Cu2ZnSnTe3Se in Cm, #8 by HSE06 with spin-orbit coupling where it matters, averaged at 300 K, over all directions -> mean hole mass in HSE06 0.37 mₑ